crystal & case & method & remark & result \\
\hline
the reaction Al(Me-amd)(CH3)2* → Al(CH3)2* + Me-amd* on Ru(0001) & Me-amd: N,N'-dimethylacetamidinate & harmonic transition-state theory on RPBE//rev-vdW-DF2 & - & log10 of the site-normalized backward rate constant in s⁻¹ at unit coverages, 300 °C 7.3; log10 of the reactive sticking probability at 300 °C -9.6 \\
the reaction CHCHCHCHCHC* → CHCHCCHCHC* + H* on Si-terminated C49-TiSi2(021) (axes a < c < b) & - & harmonic transition-state theory on r²SCAN+rVV10//rev-vdW-DF2 & the same calculation in rev-vdW-DF2 missed its lab check on barriers; the surface itself rearranges; the barrier may be far too high, as the path may not begin at the reactant's lowest pose & log10 of the site-normalized backward rate constant in s⁻¹ at unit coverages, 300 °C 1.0 \\
dissociation of adsorbed CH$_{2}$NH into CHNH* and H* on Al-terminated Al$_{3}$Ta(110) & - & harmonic transition-state theory on optB88-vdW//rev-vdW-DF2 & the same calculation in rev-vdW-DF2 missed its lab check on barriers; a lower minimum than the products' lies just after the saddle & log10 of the site-normalized backward rate constant in s⁻¹ at unit coverages, 300 °C 9.0 \\
the reaction MoBr2* → MoBr* + Br* on Si-terminated tetragonal MoSi2(112) precovered with 12.1 O per nm² & 1.24 nm² cell & harmonic transition-state theory on RPBE//rev-vdW-DF2 & the surface itself rearranges; the layer rearranges into a higher form than its reference, and a lower one may exist; the layer has a lower arrangement that the search missed; the saddle has no imaginary mode on a rigid slab; may include a further rebuilding of the surface; the products may have a lower form, or attract & log10 of the site-normalized backward rate constant in s⁻¹ at unit coverages, 300 °C 1.5 \\
reaction TaCp(CO)* → Ta(Cp)* + CO* on Si-terminated TaSi2(10-12) & - & harmonic transition-state theory on optB88-vdW//rev-vdW-DF2 & the same calculation in rev-vdW-DF2 missed its lab check on barriers & log10 of the site-normalized backward rate constant in s⁻¹ at unit coverages, 300 °C 6.9 \\
the reaction Co(acac)3* → Co(CH3C(O)CHC(CH2)O)(acac)2* + H* on Al/Co-terminated CoAl(110) & acac: acetylacetonate & harmonic transition-state theory on r²SCAN+rVV10//rev-vdW-DF2 & the same calculation in rev-vdW-DF2 missed its lab check on barriers; close to its periodic image, so may depend on the cell's size; the slab's lower magnetic state isn't used & log10 of the site-normalized backward rate constant in s⁻¹ at unit coverages, 300 °C 0.9 \\
SiF$_{3}$N(CH$_{3}$)$_{2}$* → N(CH$_{3}$)$_{2}$* + SiF$_{3}$* on Si-terminated NbSi$_{2}$(10-12) & - & harmonic transition-state theory on RPBE//rev-vdW-DF2 & DFT didn't follow the whole path & log10 of the site-normalized backward rate constant in s⁻¹ at unit coverages, 300 °C 0.6; log10 of the reactive sticking probability at 300 °C -16.1 \\
step CH$_{3}$OH* + F* → CH$_{3}$O* + HF* on Mo(110) with a preadsorbed F coverage of 10.7 nm⁻² & surface cell area 1.12 nm² & harmonic transition-state theory on rev-vdW-DF2 & this method missed its lab check on clean surfaces' barriers; an adsorbed state may be short-lived; the layer has a lower arrangement that the search missed & log10 of the site-normalized backward rate constant in s⁻¹ at unit coverages, 300 °C 10.6 \\
the reaction Hf(N(CH3)2)2(NH2)* + H* → Hf(N(CH3)2)(NH2)* + HN(CH3)2* on Hf/N-terminated HfN(100) & - & harmonic transition-state theory on rev-vdW-DF2 & this method missed its lab check on barriers; the program warned about an electronic state; only an estimate, as no saddle converged & log10 of the site-normalized backward rate constant in s⁻¹ at unit coverages, 300 °C 6.1 \\
the reaction PtCl2(CO)2* + SiCl3* → PtCl(CO)2* + SiCl4* on Si-terminated PtSi(011) (axes b < a < c) & - & harmonic transition-state theory on rev-vdW-DF2 & this method missed its lab check on barriers; a bond is so stretched that an adsorbate may be little more than its pieces; further bonds break past the saddle & log10 of the site-normalized backward rate constant in s⁻¹ at unit coverages, 300 °C 10.5 \\
reaction Ni(tmeda)Cl* + Al(CH3)3Cl* → Ni(tmeda)(CH3)Cl* + Al(CH3)2Cl* on Al/Ni-terminated NiAl(110) & tmeda: tetramethylethylenediamine & harmonic transition-state theory on rev-vdW-DF2 & this method missed its lab check on barriers; a bond is so stretched that an adsorbate may be little more than its pieces; the barrier may be far too high, as the path may not begin at the reactant's lowest pose; only an estimate, as no saddle converged; further bonds break past the saddle & log10 of the site-normalized backward rate constant in s⁻¹ at unit coverages, 300 °C -7.7 \\
surface reaction WO$_{2}$Cl$_{2}$(ads) + BH$_{2}$(ads) → WO$_{2}$Cl(ads) + BH$_{2}$Cl(ads) on W(110) & - & harmonic transition-state theory on rev-vdW-DF2 & this method missed its lab check on barriers; an earlier saddle may be higher & log10 of the site-normalized backward rate constant in s⁻¹ at unit coverages, 300 °C 9.2 \\
the reaction Rh(PF3)3* → Rh(PF3)2* + PF3* on Rh(111) & - & harmonic transition-state theory on r²SCAN+rVV10//rev-vdW-DF2 & the same calculation in rev-vdW-DF2 missed its lab check on barriers; the path may not begin at the reactant's pose; no saddle, as the path falls straight to the products; the slab's lower magnetic state isn't used & log10 of the site-normalized backward rate constant in s⁻¹ at unit coverages, 300 °C 10.6 \\
formation of Ti(N(CH$_{3}$)$_{2}$)2Cl* and AlH$_{3}$Cl* from Ti(N(CH$_{3}$)$_{2}$)2Cl$_{2}$* and AlH$_{3}$* on the Al termination of γ-TiAl(110) & - & harmonic transition-state theory on r²SCAN+rVV10//rev-vdW-DF2 & the same calculation in rev-vdW-DF2 missed its lab check on barriers; a bond is so stretched that an adsorbate may be little more than its pieces; the slab's lower magnetic state isn't used; further bonds break past the saddle & log10 of the site-normalized backward rate constant in s⁻¹ at unit coverages, 300 °C -0.8 \\
surface reaction Al(CH$_{3}$)$_{2}$* + CuCl* ⟶ Al(CH$_{3}$)$_{2}$Cl* + Cu* on the Al-terminated (001) slab of θ-phase CuAl$_{2}$ & - & harmonic transition-state theory on rev-vdW-DF2 & this method missed its lab check on barriers; the surface itself rearranges; the saddle is only one stage's, and another may be higher; DFT didn't follow the whole path & log10 of the site-normalized backward rate constant in s⁻¹ at unit coverages, 300 °C 9.8 \\
the reaction CH3O* → CH3* + O* on Co/Si-terminated CoSi(100) & - & harmonic transition-state theory on r²SCAN+rVV10//rev-vdW-DF2 & the same calculation in rev-vdW-DF2 missed its lab check on barriers; the slab's lower magnetic state isn't used & log10 of the site-normalized backward rate constant in s⁻¹ at unit coverages, 300 °C -4.8 \\
Cl* + Si$_{3}$H$_{8}$* → HCl* + SiH$_{3}$SiH$_{2}$SiH$_{2}$* on Si-terminated Mo$_{5}$Si$_{3}$(110) & - & harmonic transition-state theory on rev-vdW-DF2 & this method missed its lab check on barriers; a bond is so stretched that an adsorbate may be little more than its pieces; only an estimate, as no saddle converged; a reactant or product has no intact minimum & log10 of the site-normalized backward rate constant in s⁻¹ at unit coverages, 300 °C 11.7 \\
formation of SiI$_{2}$* and iPr-amd* from SiI$_{2}$N(C(CH$_{3}$)(NCH(CH$_{3}$)$_{2}$))(CH(CH$_{3}$)$_{2}$)* on the NiSi(111) surface terminated by Ni and Si atoms & iPr-amd: N,N'-diisopropylacetamidinate & harmonic transition-state theory on r²SCAN+rVV10//rev-vdW-DF2 & the same calculation in rev-vdW-DF2 missed its lab check on barriers; the surface itself rearranges; a bond is so stretched that an adsorbate may be little more than its pieces; close to its periodic image, so may depend on the cell's size; further bonds break past the saddle & log10 of the site-normalized backward rate constant in s⁻¹ at unit coverages, 300 °C -4.7 \\
the reaction Ti(CH3C(CH2)CH3)CpCl2* → TiCpCl2* + CH3C(CH2)CH3* on Al-terminated Al3Ti(110) & - & harmonic transition-state theory on r²SCAN+rVV10//rev-vdW-DF2 & the same calculation in rev-vdW-DF2 missed its lab check on barriers; may include the slab's own magnetism; the barrier may be far too high, as the path may not begin at the reactant's lowest pose & log10 of the site-normalized backward rate constant in s⁻¹ at unit coverages, 300 °C 0.5 \\
surface reaction AlHF_ads → AlH_ads + F_ads on single-crystal Ir(111) & - & harmonic transition-state theory on RPBE//rev-vdW-DF2 & - & log10 of the site-normalized backward rate constant in s⁻¹ at unit coverages, 300 °C 11.3 \\
dissociation of adsorbed AlHF$_{2}$ into adsorbed AlHF and F on the Al/Rh-terminated RhAl(110) surface & - & harmonic transition-state theory on rev-vdW-DF2 & this method missed its lab check on barriers; a bond is so stretched that an adsorbate may be little more than its pieces & log10 of the site-normalized backward rate constant in s⁻¹ at unit coverages, 300 °C 10.0 \\
splitting of Al(CH$_{3}$)$_{2}$Cl* into co-products Al(CH$_{3}$)Cl* and CH$_{3}$* on the (0001) face of cobalt & - & harmonic transition-state theory on optB88-vdW//rev-vdW-DF2 & the same calculation in rev-vdW-DF2 missed its lab check on barriers; it probably has a faster way to split; only an estimate, as no saddle converged; a reactant or product has no intact minimum & log10 of the site-normalized backward rate constant in s⁻¹ at unit coverages, 300 °C -0.4 \\
dissociation of Ta(NH$_{3}$)F$_{5}$* into Ta(NH$_{2}$)F$_{5}$* and H* on N-terminated ε-TaN(10-11) & - & harmonic transition-state theory on RPBE//rev-vdW-DF2 & a bond is so stretched that an adsorbate may be little more than its pieces; the barrier may be far too high, as the path may not begin at the reactant's lowest pose & log10 of the site-normalized backward rate constant in s⁻¹ at unit coverages, 300 °C -1.6 \\
Al(CH$_{3}$CH(CH$_{2}$)CH$_{3}$)2(Me-amd)* → Al(CH$_{3}$CH(CH$_{2}$)CH$_{3}$)2* + Me-amd* on the Al/Sc-terminated Al$_{3}$Sc(111) surface & Me-amd: N,N'-dimethylacetamidinate & harmonic transition-state theory on RPBE//rev-vdW-DF2 & - & log10 of the site-normalized backward rate constant in s⁻¹ at unit coverages, 300 °C 6.8; log10 of the reactive sticking probability at 300 °C -16.7 \\
surface reaction HCOOH_ads → CHOH_ads + O_ads on single-crystal Cu(111) & - & harmonic transition-state theory on RPBE//rev-vdW-DF2 & - & log10 of the site-normalized backward rate constant in s⁻¹ at unit coverages, 300 °C 10.1; log10 of the reactive sticking probability at 300 °C -24.8 \\
cyclo[CH$_{2}$CH$_{2}$CH$_{2}$CH$_{2}$CHCH]* -> cyclo[CH$_{2}$CH$_{2}$CH$_{2}$CHCHCH]* + H* on Si-terminated Mo$_{3}$Si(110) & - & harmonic transition-state theory on RPBE//rev-vdW-DF2 & - & log10 of the site-normalized backward rate constant in s⁻¹ at unit coverages, 300 °C 8.6; log10 of the reactive sticking probability at 300 °C -13.9 \\
formation of MoO$_{2}$(HCl)(NH$_{2}$)* from MoO$_{2}$(NH$_{3}$)Cl* on the Mo/N-terminated (001) surface of β-Mo$_{2}$N & - & harmonic transition-state theory on rev-vdW-DF2 & this method missed its lab check on barriers; a bond is so stretched that an adsorbate may be little more than its pieces; only an estimate, as no saddle converged & log10 of the reverse rate constant in s⁻¹ at 300 °C 11.9 \\